DFT results

When a surface Hf atom (bonded to 6 O, and to N of the adsorbate; 3.0 Å below the adsorbate-free surface's top heavy atom) beside the adsorbed product of the step O-H* + ZrCp(NMe2)3 → O-Zr(C5H5)(NMe2)2* + HNMe2 on amorphous HfO2 with a surface OH density of 6.7 nm⁻² (surface coverage 0.84 nm⁻²) is calculated with HSE06 ΔSCF on r2SCAN+rVV10 geometries (remark: its lab check passed, but had no case like this; one small patch, and a learned potential made the glass; the product may have lower forms; less sure for a transition metal in a compound), the Hf 4f7/2 binding energy shift relative to the substrate peak is 0.42 eV.